Computed values

Calculations on PbSiN2 (space group No. 122) with PET-MAD-S 1.6 (machine-learned potential) (remark: without LO-TO splitting) yield a highest Γ-point phonon frequency of 975 cm^-1.
Calculations on SnGeTiO6 (space group P312) (on the lattice of SnGeSiO6) with DFT-r2SCAN (remark: without LO-TO splitting) yield a highest Γ-point phonon frequency of 843 cm^-1.
With DFT (LDA), we obtain for tetragonal PbO (remark: without LO-TO splitting) a highest Γ-point phonon frequency of 443 cm^-1.
Calculations on ZrAs2O6F2 (space group No. 164) (at a pressure of 2 GPa) with HSE06+D3 (remark: without LO-TO splitting) yield a highest Γ-point phonon frequency of 1053 cm^-1.
With DFT-r2SCAN, we obtain for Al7N2P4As (space group No. 160) (remark: without LO-TO splitting) a highest Γ-point phonon frequency of 737 cm^-1.
With DFT-r2SCAN, we obtain for AlCuPt2 (space group No. 47) (remark: without LO-TO splitting) a highest Γ-point phonon frequency of 300 cm^-1.
With DFT-r2SCAN, we obtain for Ga5P4Bi (space group No. 160) (remark: without LO-TO splitting) a highest Γ-point phonon frequency of 369 cm^-1.
Calculations on GaSc2N3 (space group No. 139) (at a pressure of 9 GPa) with DFT-PBEsol (remark: without LO-TO splitting) yield a highest Γ-point phonon frequency of 680 cm^-1.
With PET-OMAD-S (machine-learned potential), we obtain for RhIr2V (space group No. 123) (remark: without LO-TO splitting) a highest Γ-point phonon frequency of 227 cm^-1.
Calculations on Ni2YCaAs2 (space group No. 164) with DFT-PBEsol (remark: without LO-TO splitting) yield a highest Γ-point phonon frequency of 282 cm^-1.
With PET-OMAD-S (machine-learned potential), we obtain for Ge3Si2 (space group Imm2) (remark: without LO-TO splitting) a highest Γ-point phonon frequency of 466 cm^-1.
Calculations on purple plague (Al2Au) with EAM (force field) (remark: without LO-TO splitting) yield a highest Γ-point phonon frequency of 191 cm^-1.
With PET-OMAD-S (machine-learned potential), we obtain for Nb5VIn2 (space group I4/mmm) (remark: without LO-TO splitting) a highest Γ-point phonon frequency of 260 cm^-1.
With DFT-PBEsol, we obtain for SnCuMg2 (space group No. 123) (remark: without LO-TO splitting) a highest Γ-point phonon frequency of 257 cm^-1.
With DFT-PBEsol, we obtain for TaRhPt (space group P63/mmc) (on the lattice of TaRhCo) (remark: without LO-TO splitting) a highest Γ-point phonon frequency of 281 cm^-1.
Calculations on HfScZnGa (space group F-43m) with PET-OMAD-S (machine-learned potential) (remark: without LO-TO splitting) yield a highest Γ-point phonon frequency of 235 cm^-1.
With DFT-PBEsol, we obtain for AlTi (space group No. 123) (same cell size and shape as MnAl) (remark: without LO-TO splitting) a highest Γ-point phonon frequency of 452 cm^-1.
Calculations on Al2Ag3Au3 (space group No. 189) with DFT-PBEsol (remark: without LO-TO splitting) yield a highest Γ-point phonon frequency of 283 cm^-1.
Calculations on Hg2Zn2SeS3 (space group No. 1) with SevenNet-0 (machine-learned potential) (remark: without LO-TO splitting) yield a highest Γ-point phonon frequency of 304 cm^-1.
With DFT-PBEsol, we obtain for KO3 (space group No. 4) (remark: doubtful: differences from other cells or methods may come from unequal k-meshes, smearings or other settings; without LO-TO splitting) a highest Γ-point phonon frequency of 1068 cm^-1.
With vdW-DF2, we obtain for SrBaNBr (space group No. 160) (remark: without LO-TO splitting) a highest Γ-point phonon frequency of 350 cm^-1.
With PET-OMat-S (machine-learned potential), we obtain for CuRuRhTa (space group No. 216) (remark: without LO-TO splitting) a highest Γ-point phonon frequency of 192 cm^-1.
Calculations on Mo2VSi3 (space group Amm2) with SevenNet-l3i5 (machine-learned potential) (remark: without LO-TO splitting) yield a highest Γ-point phonon frequency of 388 cm^-1.
Calculations on PtCoRuW (space group No. 47) (same cell size and shape as WRuCoNi) with PET-OMat-S (machine-learned potential) (remark: without LO-TO splitting) yield a highest Γ-point phonon frequency of 266 cm^-1.